DFT results

## Zn2GeSiP4 (I-4)
r²SCAN + spin-orbit coupling results
valence split off energy: 0.063 eV
valence spin splitting: 0.00 meV
valence spin splitting coefficient α: 0.06 eV Å
conduction spin splitting: 0.00 meV